Computed values

SevenNet-l3i5 (machine-learned potential) gives Ti2NbRu3 [P4/mmm] (remark: without LO-TO splitting) a highest Γ-point phonon frequency of 265 cm-1.